DFT results

- alpha-quartz GeO2 (P3221), +3% biaxial strain in the (0001) plane: SevenNet-0 (machine-learned potential) strain energy Es 4.631 meV atom⁻¹, average in-plane normal stress (+ tensile, − compressive) 1.658 GPa
- cubic double perovskite Sr₂CrReO₆, under biaxial strain of +2.4% in the (110) plane: SevenNet-0 (machine-learned potential) strain energy Es 7.359 meV atom⁻¹, average in-plane normal stress (+ tensile, − compressive) 4.214 GPa
- trigonal Te (P3121), -2% uniaxial strain along [1-100]: PBE+D3(BJ) strain energy Es 1.386 meV atom⁻¹, applied uniaxial stress (σ > 0 for tension) -0.695 GPa
- alumotantite (AlTaO₄), +2% strain along [010], no Poisson relaxation: PBEsol strain energy Es 4.717 meV atom⁻¹, applied uniaxial stress (σ > 0 for tension) 7.917 GPa
- intermetallic FeCo₇ (No. 187), under biaxial strain of +0.8% in the (0001) plane: MEAM (force field) strain energy Es 1.669 meV atom⁻¹, average in-plane normal stress (+ tensile, − compressive) 2.943 GPa
- tantalum niobium oxide (TaNbO₅) (No. 31), (001) biaxial strain, ε∥ = +2.4%, ε⊥ = 0: PBE strain energy Es 15.34 meV atom⁻¹, average in-plane normal stress (+ tensile, − compressive) 7.066 GPa
- GeSi₇ (No. 12), under biaxial strain of -0.75% in the (010) plane: PBEsol strain energy Es 1.460 meV atom⁻¹, average in-plane normal stress (+ tensile, − compressive) -1.520 GPa
- titanium tantalum silicide (TiTaSi₄) (No. 11), under biaxial strain of -1% in the (001) plane: PET-OMAD-S (machine-learned potential) strain energy Es 2.064 meV atom⁻¹, average in-plane normal stress (+ tensile, − compressive) -2.350 GPa
- WS3 (Pm-3m), +3% biaxial strain in the (001) plane: r2SCAN (remark: doubtful) strain energy Es 30.64 meV atom⁻¹
- PbCdSeTe (No. 160), +1.6% strain along [0001], no Poisson relaxation: PET-OMat-S (machine-learned potential) strain energy Es 1.344 meV atom⁻¹, applied uniaxial stress (σ > 0 for tension) 0.833 GPa
- titanium tantalum germanide (TiTaGe₂) (No. 25), under biaxial strain of +1% in the (100) plane: PBEsol (remark: doubtful) strain energy Es 1.704 meV atom⁻¹
- indium gallium oxide (InGa₃O₆) (No. 8), (010) biaxial strain, ε∥ = +4.5%, ε⊥ = 0: GFN1-xTB (tight binding) strain energy Es 34.85 meV atom⁻¹, average in-plane normal stress (+ tensile, − compressive) 9.317 GPa